Calculated properties

With r²SCAN, we obtain for monoclinic In4CuO7 (C2/m) a shortest distance from In to its first shell of neighbours of 2.050 Å and a longest distance from In to its first shell of neighbours of 2.461 Å. With GGA-PBEsol, we obtain for In8Ge3 (C2/m) a shortest distance from In to its first shell of neighbours of 3.081 Å and a longest distance from In to its first shell of neighbours of 3.416 Å. Calculations on Cs2InSb (P21/m) with HSE yield a shortest distance from In to its first shell of neighbours of 2.930 Å and a longest distance from In to its first shell of neighbours of 2.930 Å. With r²SCAN, we obtain for monoclinic LaIn2BiSe4 (P2/m) a shortest distance from In to its first shell of neighbours of 3.256 Å and a longest distance from In to its first shell of neighbours of 3.287 Å. With r²SCAN, we obtain for monoclinic In4AlP2Sb3 (C2) a shortest distance from In to its first shell of neighbours of 2.574 Å and a longest distance from In to its first shell of neighbours of 2.821 Å. With HSE06+D3, we obtain for monoclinic ordered Al0.25In0.75Br3 (C2) a shortest distance from In to its first shell of neighbours of 2.677 Å and a longest distance from In to its first shell of neighbours of 2.689 Å. Calculations on monoclinic Cu2In2Te3S (C2) with HSE yield a shortest distance from In to its first shell of neighbours of 2.534 Å and a longest distance from In to its first shell of neighbours of 2.816 Å. With r2SCAN+D3(BJ), we obtain for monoclinic In2Ga4SeS5 (Cm) a shortest distance from In to its first shell of neighbours of 2.494 Å and a longest distance from In to its first shell of neighbours of 2.605 Å. With GGA-PBEsol, we obtain for monoclinic In5BP6 (C2/m) a shortest distance from In to its first shell of neighbours of 2.592 Å and a longest distance from In to its first shell of neighbours of 2.835 Å. Calculations on monoclinic InGaAl3Sb5 (Cm) with r²SCAN yield a shortest distance from In to its first shell of neighbours of 2.799 Å and a longest distance from In to its first shell of neighbours of 2.827 Å.